First-principles data

| formula | space group | case | functional | remark | E_b of interstitial B to the vacancy (no ZPE, E_b > 0 for attraction) [eV] | trapping energy of interstitial boron at the vacancy (positive if trapping is favourable, including r2SCAN zero-point energy) [eV] |
|---|---|---|---|---|---|---|
| Ti2AlN | P63/mmc | B trapped at a vacancy of Al, B coordinated by 6 Al and 6 Ti | PBEsol on rescaled r2SCAN geometries | not checked against measurements | 1.96 | 2.01 |
| TaN | P-62m | B trapped at a vacancy of Ta, lowest in energy of the symmetry-distinct Ta sites, B–N coordination number 2 | RPBE on rescaled r2SCAN geometries | not checked against measurements; includes the vacancy's move to another kind of site | 1.85 | 1.87 |